DFT results

the gas-phase dissociative ionization e⁻ + W(vinyl)F5 → W(vinyl)F4 + F⁺ + 2 e⁻
functional: r²SCAN-D4//ωB97X-D3(BJ)
remark: not checked against measurements
thermochemical threshold energy at 0 K: 22.05 eV